Compound; Symmetry; Case; Method; Remark; Result
ordered NaBr0.5I0.5; -; 2D form; PBEsol; doubtful; electron affinity (EA) 2.1 eV
CH4N2Te; P21212; at 0.5 GPa; HSE06+D3; -; "computed direct gap Eg,dir 2.929 eV; orientationally averaged effective hole mass (harmonic average) 0.846 m_e"